## ordered LiAl0.5Ga0.5I4 (space group C2), [001] axis strained uniaxially by +1.5%
SevenNet-l3i5 (machine-learned potential) results
total energy per atom referenced to zero strain: 0.133 meV per atom
uniaxial stress σ (positive in tension): 0.062 GPa

## Cu2CdSnSSe3 (space group Cm), +3% uniaxial strain along [010], other dimensions held
r2SCAN+rVV10 results
total energy per atom referenced to zero strain: 6.746 meV per atom
uniaxial stress σ (positive in tension): 2.991 GPa